compound; symmetry; case; theory; calculated smallest direct gap [eV]
PbMgSSe; R3m; at 6 GPa; HSE06@PBE; 2.957